According to RPBE, the Co8Al7 (11-20) surface (P-3m1) has a RPBE-calculated hydrogen adsorption energy ΔE_H* of -0.64 eV, a RPBE-calculated nitrogen adsorption energy ΔE_N* of -0.46 eV and a RPBE adsorption energy difference E_ads(H) − E_ads(N) of -0.18 eV.